We ran PBEsol on HSE06 geometries on a fluorine atom occupying an oxygen lattice site (FO) in sapphire (Al$_2$O$_3$) (charge 0, spin 1/2, about C2 symmetry, nucleus: Al with 1 F at 1.78 Å and 5 O at 1.85 to 1.97 Å, 2.96 Å from the atom with the most spin, mean of 2 alike) (remark: this charge is never the stable one) and found that its ²⁷Al quadrupolar coupling constant is -2.73 MHz and its local spin population from Voronoi analysis is 0.011 electrons.